| Formula | Space group | Case | Theory | Result |
|---|---|---|---|---|
| Mo4GaSe8 | F-43m | - | LAK | net magnetic moment 0.08 μB/atom |
| CsLaTi2Se6 | P-6m2 | on the lattice of CsLaZr2Se6 | PBEsol | density of states within about 0.2 eV of the Fermi level 0.325 states/eV per atom |
| MoOS | Cmmm | lattice parameters set to TiOS values | PBEsol | density of states within about 0.2 eV of the Fermi level 0.621 states/eV per atom |
| ordered Sn0.5Ge0.5O | P4mm | - | mBJ | calculated smallest direct gap 2.214 eV |